DFT (r2SCAN) gives Fe4Ga2O9 in C2/m, #12 a modulus of elasticity in shear of 67 GPa and a Young's modulus E of 177 GPa.